With r2SCAN with the RPA's correction, we obtain for a neutral vacancy on the C sublattice (v_C) in CTaV2 [#63] a carbon vacancy energy E_vac with the random-phase approximation (RPA) correction of 3.52 eV.
With r2SCAN with the RPA's correction, we obtain for a neutral C vacancy in HfTaC2 [R-3m] a carbon vacancy energy E_vac with the random-phase approximation (RPA) correction of 1.38 eV.